Simulation summary

Al solute atom at a CSL interface of Mo(110) and Ti(0001), solute at the most open Mo position (substitutional), 1.05 nm² per solute, 15:14 matched surface cells, 0.4° in-plane twist, 1.4% and -0.6% strain on Ti
functional: r2SCAN
remark: not checked against measurements; an idealized interface, with no sites tried inside the Ti; the partner has distorted; a lower, rearranged form isn't counted; may depend strongly on the coverage
segregation energy relative to a substitutional site in bulk Mo (negative = favorable segregation): 0.05 eV

S at the coincidence interface of Mo(001) with TiN(001), substituting for Mo 1.7 Å from the interface plane, one solute atom per 0.79 nm², matched at 8:9 surface cells, rotated by 45°, TiN strained by -0.7% and -0.7%
functional: r2SCAN
remark: not checked against measurements; an idealized interface, with no sites tried inside the TiN
segregation energy relative to a substitutional site in bulk Mo (negative = favorable segregation): -2.76 eV

Pd solute at the Σ9(221)[11̄0] STGB in bcc Mo, one impurity atom per 0.89 nm²
functional: r2SCAN
remark: this method missed its lab check
segregation energy at the most stable site, relative to a substitutional site in bulk Mo (negative = favorable segregation): -1.51 eV

P at the coincidence interface of Mo(110) with two sheets of graphene, substituting on the most open Mo site, one solute atom per 1.12 nm², matched at 16:22 surface cells, rotated by 6.2°, graphene strained by -0.1% and -2.6%
functional: r²SCAN+rVV10
remark: not checked against measurements; an idealized interface, with no sites tried inside the graphene
segregation energy relative to a substitutional site in bulk Mo (negative = favorable segregation): -1.96 eV